Computed values

At the r2SCAN+rVV10 level, a shorted metal-ferroelectric-metal structure of Pca2_1 Hf0.5Zr0.5O2(111) with Ti(0001) as top and bottom electrodes (6-cation-layer ordered-alloy film, hcp Ti coherently strained to it, single domain, atomically abrupt interfaces, cubic fluorite as the polarization reference) (remark: the same calculation in HSE06 missed its lab check; the electrode is strained by up to 7.9%; an electrode reconstructed) shows a conduction-band offset from the electrode Fermi level (P away from the interface) of 1.00 eV, an n-type SBH (polarization into the interface) of 1.14 eV, a hole injection barrier at the electrode from which the polarization points away of 3.56 eV and a hole SBH at the interface on the head side of the polarization vector of 3.43 eV. According to transition-state theory on rev-vdW-DF2//r2SCAN+rVV10, the reaction O-H* + Ru(EtCp)2 → O-Ru(EtCp)* + EtCpH (Ru(EtCp)2 = bis(ethylcyclopentadienyl)ruthenium) at a full inhibitor layer of trimethoxy(propyl)silane (bound by Si(nPr)(OMe)3 + H* → SiC5H13O2* + CH4O; 2.3 per nm²) on hydroxylated monoclinic ZrO2(-111), with 4.5 bridging OH per nm² (1.33 nm² cell, gas at 10 Pa) (remark: not checked against measurements; from a constrained structure, not a true saddle; the final products' energy is unknown; with estimated vibrations) has a common logarithm of the net per-site reaction rate in s⁻¹ at 150 °C, competition from other reactions ignored of -53.3, a common logarithm of the net per-site reaction rate in s⁻¹ at 250 °C, competition from other reactions ignored of -43.4 and a common logarithm of the net per-site reaction rate in s⁻¹ at 350 °C, competition from other reactions ignored of -36.8. According to PW6B95-D3(BJ)//ωB97X-D3(BJ), the gas-phase adduct of Pt(CH3)2(CO) with Si2H6 preceding oxidative addition to form Pt(SiH3)2(CH3)2(CO) (spin singlet) (remark: not checked against measurements) has a 298 K enthalpy referenced to the isolated reactants of -89.4 kJ mol⁻¹. According to r2SCAN+rVV10, PH3/β-Si3N4(0001) with 6.0 F nm⁻² and 6.0 NH nm⁻² (coverage 0.67 × 10¹⁴ cm⁻², molecular state) has an adsorption-induced deformation energy of the surface of 0.02 eV, a deformation energy of the adsorbate of 0.01 eV, an interaction energy of adsorbate and substrate frozen in their adsorbed geometries of -0.34 eV, an E_ads,nl (nonlocal dispersion part of the adsorption energy) of -0.15 eV, a ΔZPVE upon adsorption of 0.04 eV and a maximum adsorbate vibrational wavenumber (harmonic approximation) of 2417 cm^-1.